First-principles data

NbPt3S6Se2 (space group P2/m, monoclinic) (-2% biaxial strain in the (100) plane) was studied in PBE+D3(BJ) (remark: doubtful), where its average DOS within approximately ±0.4 eV of the Fermi level equals 0.349 states/eV per atom and its elastic strain energy equals 6.599 meV/atom.

Within GGA-PBEsol, Si9C (space group Cm, monoclinic) is found to have an average DOS within approximately ±0.2 eV of the Fermi level of 0.056 states/eV per atom.

Within PBE+D3(BJ), MgCd2SnO4 (space group Amm2, orthorhombic) is found to have an E_form of -1.4 eV/atom.

Within PBEsol+D3, MgCdIn4O8 (space group F-43m) (on the lattice of MgCdGa4O8) is found to have a conduction-band effective mass of 0.25 mₑ.

NbTiGa6 (space group C2/m, monoclinic) was studied in GGA-PBE, where its E_form equals -0.3 eV/atom.

A sheet of Pb2SSe was studied in GGA-PBE (remark: doubtful), where its conduction-band effective mass equals 0.13 mₑ.

RuNiSi4 (space group R-3m, rhombohedral) (at 6 GPa) was studied in GGA-PBEsol, where its (V − V_0)/V_0 equals -3.311 %.

Zr3CN (space group R3c, rhombohedral) was studied in GGA-PBE, where its average DOS within approximately ±0.2 eV of the Fermi level equals 0.780 states/eV per atom.

In2GaAl3As6 (space group Cm, monoclinic) was studied in GLLB-SC, where its computed band gap E_g equals 1.2 eV.

TaN (space group P63mc, hexagonal) was studied in r²SCAN, where its average DOS within approximately ±0.2 eV of the Fermi level equals 0.191 states/eV per atom and its mean Fermi speed equals 2.914 10⁵ m/s.

AuCu3Sn4 (space group C2, monoclinic) was studied in PBE+D3(BJ) (remark: doubtful: it includes the strain energy of another functional's geometry), where its E_form equals -0.1 eV/atom.

V2Se8I (space group I422, tetragonal) was studied in GGA-PBEsol (remark: doubtful: it includes the strain energy of another functional's geometry), where its E_form equals -0.5 eV/atom.

Within GGA-PBEsol, Ag3Cd (space group Pnnm) (+1% biaxial strain in the (100) plane, other dimensions held) is found to have an average DOS within approximately ±0.2 eV of the Fermi level of 0.276 states/eV per atom, an elastic strain energy of 2.265 meV/atom and an avg. in-plane stress (+ = tension) of 2.250 GPa.

Within r²SCAN, AgMgHBr2 (space group P2/m) (remark: doubtful) is found to have a conduction-band effective mass of 0.44 mₑ.

Ta3NbO10 (space group Amm2, orthorhombic) was studied in GGA-PBE, where its conduction-band effective mass equals 0.88 mₑ.

Within GGA-PBEsol, HgZnSSe (space group R3m, rhombohedral) (-1% biaxial strain in the (0001) plane) is found to have a mean atomic volume of 23 Å3/atom.

Within GFN1-xTB (tight binding), GeC (space group P3m1, trigonal) is found to have a m_h* (harmonic average over directions) of 0.503 mₑ.

Al6P5As (space group P3m1, trigonal) (+1% biaxial strain in the (0001) plane) was studied in GFN1-xTB (tight binding), where its mean atomic volume equals 22 Å3/atom.

Within r2SCAN+D3(BJ), Sn2ZnO3 (space group Cmm2, orthorhombic) (at 9 GPa) is found to have a mean atomic volume of 14 Å3/atom.

Within r²SCAN, B2 MgSc (space group Pm-3m, cubic) (-1.6% uniaxial strain along [110]) is found to have an average DOS within approximately ±0.2 eV of the Fermi level of 1.070 states/eV per atom, a mean Fermi speed of 3.618 10⁵ m/s, an elastic strain energy of 1.345 meV/atom and a stress along the uniaxial loading direction (positive for tension) of -1.198 GPa.

Within LDA, Cd2GaTaBi4 (space group Pmm2) is found to have an E_form of 0.5 eV/atom.

Within GGA-PBEsol, SiGe5N8 (space group Pm, monoclinic) (-1% uniaxial strain along [010]) is found to have a mean atomic volume of 12 Å3/atom.

Within PET-MAD-S 1.6 (machine-learned potential), BiGaPAs (space group Pmm2, orthorhombic) is found to have a mean atomic volume of 28 Å3/atom.

ZnSnO3 (space group R32) was studied in r²SCAN, where its mean atomic volume equals 11 Å3/atom.

BaAgTeF (space group P4/nmm, tetragonal) was studied in LDA, where its ρ equals 7.105 g/cm³, its average nearest-neighbor distance equals 2.715 Å, its cell length a equals 4.447 Å, its cell parameter along the c axis equals 9.261 Å and its average Ag-site bond length (4 nearest neighbors) equals 2.817 Å.

HfZr2SiO8 (space group P-4m2, tetragonal) (at 16 GPa) was studied in SevenNet-l3i5 (machine-learned potential), where its mean atomic volume equals 10 Å3/atom.

Within r²SCAN, CoPtAl2 (space group P4/mmm) (-1% biaxial strain in the (001) plane) is found to have an average DOS within approximately ±0.2 eV of the Fermi level of 0.289 states/eV per atom, a mean Fermi speed of 7.557 10⁵ m/s, a spin polarization near the Fermi level of 18.65 % and a maximum local spin moment of 1.029 Bohr magnetons.

Within GGA-PBE, BiGaO3 (space group I4/mcm, tetragonal) (on the lattice of LuGaO3) is found to have a computed band gap E_g of 1.5 eV.

Within GGA-PBEsol, CdSnAs2 (space group R-3m, rhombohedral) is found to have a bulk elastic modulus of 73 GPa.

Within GGA-PBE, a sheet of GaN is found to have an average nearest-neighbor distance of 1.855 Å, a distance between the outermost atomic planes of 0.000 Å, a cell length a of 3.213 Å and an average Ga-site bond length (3 nearest neighbors) of 1.855 Å.

Pb4SnSe5 (space group I4/mmm) was studied in HSE06, where its computed smallest direct gap equals 0.503 eV.

Within GGA-PBE, Sc2In2AlGaN6 (space group Cm) is found to have a cell length a of 5.944 Å, a unit-cell parameter b of 10.35 Å, a cell parameter along the c axis of 10.76 Å, a ρ of 5.022 g/cm³, an average nearest-neighbor distance of 2.006 Å and a lattice angle β of the conventional cell of 90.17 degrees.